DFT results

| Crystal | Symmetry | System | Theory | Remark | Result |
|---|---|---|---|---|---|
| low-density amorphous structure of InGaZnO4 at 4.75 grams per cubic centimetre | - | Zn atom (with a share of the trapped electrons; neighbours O at 1.87 and 1.93 Å; nearest metal In at 2.57 Å; 2.35 Å from the defect) at an O vacancy (charge 0; the missing O was bonded to 1 In, 1 Ga and 2 Zn; nearest metals Zn at 2.1 Å, Ga at 2.2 Å, In at 2.3 Å, Zn at 2.4 Å and Zn at 3.0 Å) | DFT (r2SCAN) | not checked against measurements; a learned potential made the glass; with the core hole its sign may differ | initial-state ΔBE(Zn 1s) vs. the Zn mean in the defect-free film 0.80 eV; defect-induced initial-state shift in the Zn 1s binding energy of the same atom 0.53 eV |
| diamond cubic Si | Fd-3m | Ti in an interstitial position, total spin moment of 3 μB in the +1 charge state and 2 μB in the 0 charge state | HISS | this level is far from its measurements | configuration-coordinate difference ΔQ between the q = +1 and q = 0 equilibrium geometries 0.51 amu^½ Å; maximum atomic displacement between charge states +1 and 0 0.03 Å |
| reaction 3 AlH(CH3)2(g) + CoCl2(g) → CoAl(s) + 2 AlH(CH3)Cl(g) + 1/2 H2(g) + 4 CH3(g) | - | - | optB88-vdW//rev-vdW-DF2 | this method missed its lab check, putting depositions too far uphill | reaction energy without zero-point or thermal corrections 1.83 eV; reaction Gibbs energy at 200 °C with all gaseous species at partial pressures of 1 bar 0.27 eV; reaction Gibbs energy at 300 °C with all gaseous species at partial pressures of 1 bar 0.01 eV; reaction Gibbs energy at 400 °C with all gaseous species at partial pressures of 1 bar -0.25 eV |
| hydroxyl-covered α-Al2O3(0001) surface bearing 15.3 bridging OH groups nm⁻² | - | reaction OH* + EtSH → SEt* + H2O (surface group's replacement), in-plane supercell area 1.37 nm² | ωB97M-V//r2SCAN+rVV10 | not checked against measurements; a lower path may exist; the product isn't quite the equation's | ΔE‡ (from the adsorbed state) 2.75 eV; E_TS relative to separated reactants 2.27 eV; activation energy of the reverse reaction starting from the adsorbed products 0.68 eV; overall energy barrier including desorption (largest rise from any state to a later one) 3.02 eV |
| oxygen vacancy (V_O) close to the interface between amorphous Al2O3 and amorphous In3GaZn2O8 | - | 2.2 Å into the amorphous Al2O3 from interface 1, total charge +1, reaction: H in the O vacancy → the vacancy + H on a nearby anion | hybrid DFT (HSE06) | one path at one site in one model; an end point may not be fully relaxed; the path dips below its start; the reactants have a lower arrangement; the products have a lower arrangement; not checked against measurements | energy of reaction (final minus initial state) 0.23 eV |
| C2H4 overlayer on the Si-terminated (011) face of IrSi (b < a < c axis setting) | - | slab cell with a surface area of 1.57 nm² | optB88-vdW//rev-vdW-DF2 | not checked against measurements; at best metastable in rev-vdW-DF2; a forced packing, past saturation | average binding energy per adsorbate at 7.0 per nm², with negative meaning bound -0.58 eV |
| silicon-rich hydrogenated amorphous silicon nitride (SiN:H) with 13% H (modelled as Si52N56H16) | - | reaction Si-H + HF → Si-F + H2 of one molecule with one Si-H bond, at one 1.48 Å bond picked as typical, with the attacked Si bonded to 1 H and 3 N, and the leaving H to 1 Si, with the molecule beside it, before it reacts | r2SCAN+rVV10 | the glass is a bond-switching model | q_Bader(attacked Si) 2.98 e; AIM charge on the departing hydrogen atom -0.65 e; Bader charge on the F atom of the molecule -0.80 e; Bader charge of the transferred hydrogen 0.74 e |
| (001)-(2×1) surface of Si0.5Ge0.5 strained to silicon (−2.0%), hydrogen-terminated away from the reaction site | - | reaction Ge2H6(g) → GeH3* + GeH3* (dissociative adsorption) at the two atoms of one dimer (bare Ge and bare Ge), in-plane supercell area 2.36 nm² | rev-vdW-DF2//r2SCAN+rVV10 | r2SCAN+rVV10 missed its lab check on barriers; one random arrangement of the alloy | ΔE‡ (from the adsorbed state) 0.96 eV; E_TS relative to separated reactants 0.51 eV; overall kinetic barrier (largest cumulative energy climb between any state and a later one) 0.96 eV |
| diamond (C) | - | Pt substitutional, charge state +2 | DFT (r2SCAN) | - | platinum–carbon distance for the 4 closest carbon neighbors 1.85 Å; radial force constant k_r between Pt and each of its 4 nearest C neighbours 28.6 eV/Å² |
| the gas-phase dissociative ionization e⁻ + Si(NH2) → Si⁺ + NH2 + 2 e⁻ | - | - | B2GP-PLYP-D3(BJ)//ωB97X-D3(BJ) | not checked against measurements | thermodynamic threshold energy at 0 K 12.34 eV |
| m-HfO2 | - | substitutional Hg impurity at the Hf site, lowest-energy structure taken separately for each charge | hybrid DFT (HSE06) | the supercell may bias an open shell's anisotropy; not checked against measurements | lowest principal value of the defect elastic dipole, q = -1, Fermi energy at the valence-band maximum (expansion positive) 6.4 eV; intermediate principal value of the elastic dipole tensor (positive = expansive) for charge state -1, Fermi level at the VBM 11.9 eV; P_max(q = -1, E_F = E_VBM), largest eigenvalue of the elastic dipole tensor (positive = expansion) 14.8 eV |
| gas-phase ion-pair formation e⁻ + GaMe2(StBu) → GaMe2⁺ + StBu⁻ + e⁻ | - | - | PBE0-D3(BJ)//ωB97X-D3(BJ) | not checked against measurements | thermodynamic threshold energy at 0 K 7.54 eV |
| gallium impurity at the CSL Σ9 (221)[1-10] symmetric tilt boundary in fcc silver | - | one solute per 0.76 nm² of boundary area | DFT (r2SCAN) | this method missed its lab check | E_seg,min (from a bulk Ag substitutional site, negative if bound) -0.20 eV |
| bare C54-TiSi2(001) | - | tetrakis(dimethylamido)hafnium adsorbed on a full inhibitor layer of butylphosphonic acid (bound by BuPO3H2 → PC4H10O3* + H*; 3.8 per nm²), 1.57 nm² cell | transition-state theory on rev-vdW-DF2//r2SCAN+rVV10 | not checked against measurements; the slab has a lower form; with estimated vibrations | decadic logarithm of the molecular desorption rate constant in s⁻¹ at 150 °C 11.7 |
| H atom transfer from adsorbed CH2CHCHC to the Al-terminated RuAl(100) surface, leaving CHCHCHC* | - | - | r2SCAN+rVV10//rev-vdW-DF2 | the same calculation in rev-vdW-DF2 missed its lab check | activation barrier relative to the adsorbed reactant 1.16 eV |
| InAs | F-43m | (111) intrinsic stacking fault, 2% in-plane biaxial compression, periodic images 50 Å apart | HSE06 on r2SCAN geometries | not checked against measurements | computed band gap of the perfect crystal 0.422 eV |
| oxidation by aqueous peracetic acid (PAA) of the Si-H bond in silicon modeled as a Si(SiH3)2F-H cluster | - | 3 extra explicit H2O, [etchant] = 1 M, multistep oxidation pathway | PBE0-D3(BJ)/SMD//B3LYP-D4 | this method missed its lab check; the change with temperature is unreliable | log10 of the Eyring rate constant per bond (s⁻¹) at 80 °C and 1 M etchant 0.8 |
| gaseous PPhCl2 | - | name: dichloro(phenyl)phosphine | binary-encounter-Bethe (BEB) theory on Hartree-Fock orbitals with an ωB97M-V threshold | not checked against measurements | k_iz (Maxwellian, T_e = 2 eV) 5.5e-16 m³/s; k_iz (Maxwellian, T_e = 3 eV) 4.4e-15 m³/s; k_iz (Maxwellian, T_e = 5 eV) 2.8e-14 m³/s; k_iz (Maxwellian, T_e = 10 eV) 1.5e-13 m³/s |
| gaseous WCpH2⁻ | - | triplet, anion of: (cyclopentadienyl)dihydridotungsten | ωB97X-D3(BJ) | - | zero point energy (ZPE) 2.610 eV |
| clean Si(001)-2×1, with its top layer of Ge | - | reaction S (adatom) + Ge (top layer) → S (top layer) + Ge (adatom) (incorporation of an adatom), A_cell = 2.36 nm² | r2SCAN+rVV10 | - | mean length of the S atom's bonds to the host (as an adatom) 2.27 Å; mean length of the S atom's bonds to the host (in the top layer) 2.38 Å |
| wurtzite AlN with 16.7% Lu on the cation sublattice | - | (0001) epitaxial film, 0% biaxial strain, alloy modeled by one Al40Lu8N48 SQS | DFT (r2SCAN) | the same calculation in r2SCAN+rVV10 missed its lab check | kt2 (electromechanical coupling) 10.5 % |
| Cu | Fm-3m | freestanding 1.77 nm (110) film, number of atomic layers N = 14 | RPBE on rescaled r2SCAN geometries | this method missed its lab check on elements' work functions | work function 4.23 eV |
| CuAu-I ordered InGaAs2 | P-4m2 | Sb on Ga's site, In and Ga in alternate (001) planes (the real alloy is mostly random), charge +2 | DFT (r2SCAN) | such values missed their lab check; one k-point can split like atoms by about 0.3 eV | initial-state As 3d core-level binding-energy shift relative to the perfect crystal, averaged over 4 atoms 2.6 Å from the defect center 1.04 eV |
| the transition state for diffusion of N into the Ru(10-10) surface | - | 1.4 N atoms/nm², between its most stable site up to 2.15 Å deep and that 2.15 to 4.3 Å deep | rev-vdW-DF2 | - | ν_⊥(N) (lower of two modes perpendicular to the path, fixed host) 704 1/cm; N vib. freq. (fixed host, higher of 2 modes ⊥ to path) 814 1/cm |
| a-SiO2 with an OH site density of 4.1 sites/nm² | - | reaction O-H* + Hf(OiPr)4 → O-Hf(OiPr)3* + iPrOH (Hf(OiPr)4 = tetraisopropoxohafnium) at a full inhibitor layer of (dimethylamino)trimethylsilane (bound by SiMe3(NMe2) + H* → SiC3H9* + C2H7N; 2.8 per nm²), less one molecule per cell,, at a gas pressure of 10 Pa, in a 1.45 nm² simulation cell | transition-state theory on r2SCAN+rVV10 | not checked against measurements; crowded by its periodic images; from a constrained structure, not a true saddle; one patch of a glass that a learned potential made; the slab has a lower form; with estimated vibrations | lg(r_net / s⁻¹) per site, competing pathways excluded, T = 150 °C 3.6; lg(r_net / s⁻¹) per site, competing pathways excluded, T = 250 °C 2.0; lg(r_net / s⁻¹) per site, competing pathways excluded, T = 350 °C 0.9 |
| polar orthorhombic (Pca21) HfO2 with Lu on 18.8% of the cation sites and compensating vacancies on 4.69% of the O sites | - | stress-free, one quasi-random Hf26Lu6O61 cell, uniform polarization reversal with the polar and spacer layers swapping roles | HSE06 on r2SCAN+rVV10 geometries | the polar phase is strongly distorted; a more distorted form of the stress-free polar phase is lower | computed bandgap (at the transition state) 5.34 eV |
| SiHCl3 adsorbed on Si-terminated PtSi(011) (axes b < a < c) | - | - | rev-vdW-DF2 | - | ΔZPE of adsorption 0.02 eV; net QTAIM charge on the adsorbate -0.04 e; ΔΦ (after minus before adsorption) at one adsorbate per 1.58 nm² -0.24 eV; highest harmonic wavenumber of the adsorbate 2235 1/cm |
| amorphous SiO2 between Mo(110) electrodes with 1.8 more O per nm² | - | Mo atom (bonded to 14 Mo at 2.72 to 3.20 Å; 4.4 Å into the electrode from the electrode's outer plane) in a stack | DFT (r2SCAN) | one small model of the interface; the stack has a lower, rebuilt form | ground-state Bader charge of Mo -0.01 e |
| Si–N bond rupture upon HF attack on the silicon nitride model compound Si(NHSiH3)3-NH2 in aqueous media | - | explicit solvation by 3 further H2O, 1 mol dm⁻³ etchant, by an associative mechanism | PBE0-D3(BJ)/SMD//B3LYP-D4 | this method missed its lab check; ωB97M-V's Si-N barriers are far below those from measured etch rates | Δ‡G at 25 °C (greatest increase from the reactants or any preceding local minimum) 25.5 kJ mol⁻¹; log10 of the Eyring rate constant per bond (s⁻¹) at 25 °C and 1 M etchant 8.3 |
| gaseous AlMe2(NH2) | - | name: amidodimethylaluminium | B2GP-PLYP-D3(BJ)//ωB97X-D3(BJ) | - | vertical ionization potential 9.61 eV |
| bare W(110) | - | WCl5 adsorbed on a full inhibitor layer of acetylacetone (enol) (bound by Hacac → C5H7O2* + ½ H2; 2.7 per nm²), 1.48 nm² cell, gas at 10 Pa | transition-state theory on r2SCAN+rVV10 | not checked against measurements; the adsorbed precursor is ionized, so this holds only at about one per cell; with estimated vibrations | log10 of the equilibrium fractional coverage of the molecular (non-dissociated) precursor state at 400 °C, ignoring its reactions -5.9 |
| perovskite (SrHfO3)_8 cell with 1 H inserted interstitially and Ga occupying 1 of the Hf positions | - | lowest-energy configuration found, zero stress, space group P1 | r2SCAN+rVV10 | not checked against measurements | maximum atomic displacement of O relative to its ideal position 0.45 Å; mean bond distance around H 0.984 Å; shortest H bond length 0.984 Å; H-site ECoN 1 |